Calculated properties

When a surface Ru atom (bonded to 6 Al and 4 Ru, and to 2 O and Ru of the adsorbate; 0.1 Å above the adsorbate-free surface's top heavy atom; one of 2 alike) beside intact adsorbed RuO4 on bare RuAl(110) surface (θ = 1.00 nm⁻²) is calculated with RPBE ΔSCF on r²SCAN+rVV10 geometries (remark: its lab check passed, but had no case like this; partly dissociated, with a bond stretched by over 18%; at best metastable, as a reacted form is lower), the core-level Ru 3d5/2 binding-energy shift (relative to the substrate's own line) is 0.75 eV.